At the DFT (PBE) level, Mn3SSe3Zn (space group No. 6) shows a formation energy from the elements of -0.45 eV per atom.
According to WC, a sheet of MgNiClBr3 has an E_vac − E_VBM of 6.19 eV.
At the DFT (PBE) level, GeMg3O4 (space group No. 65) shows a density of 4.056 g/cm³, an average nearest-neighbor distance of 2.155 Å, a cell parameter a of 6.278 Å, a unit cell dimension b of 8.823 Å, a length of lattice vector c of 3.097 Å and a ⟨d⟩ from the Ge site to its 6 NNs of 2.308 Å.
At the DFT (PBE) level, In2GaPAs2 (space group Imm2) shows a formation energy from the elements of -0.27 eV per atom.
According to PBEsol+U, rutile MnF2 (space group P42/mnm) has a transverse wave speed cT in a polycrystalline solid of 2.731 km s⁻¹ and a Debye temperature from elastic constants of 388.1 K. In the lab, it shows a transverse speed of sound of 2.802 km/s (rutile, 298 K, isotropic Hill average from single-crystal elastic constants, ultrasonic pulse) and a Debye temperature of 397.5 K (rutile, 298 K, from elastic constants, from Hill average sound velocities at room temperature, ultrasonic pulse).
According to DFT (r2SCAN), HfZrTi2O8 (space group C222) (remark: doubtful) has an electron effective mass of 0.83 m_0.
According to MACE-MPA-0 (machine-learned potential), AuPdSn8 (space group No. 21) has a lowest zone-center optical phonon frequency (negative if imaginary) of 27.55 1/cm.
At the DFT (PBEsol) level, Pb6Se7Zn (space group No. 166) (uniaxial [0001] strain of +1.2%) shows an average transverse strain of -0.450 %.